Crystal & Space group & Method & Surface energy [J/m2] \\
\hline
Be$_2$BaAs$_2$ (11-20) surface & No. 164 & r2SCAN+rVV10 & 0.49 \\
ordered Hg$_{0.25}$Zn$_{0.75}$Te (0 0 1) surface & No. 121 & r2SCAN+rVV10 & 0.51 \\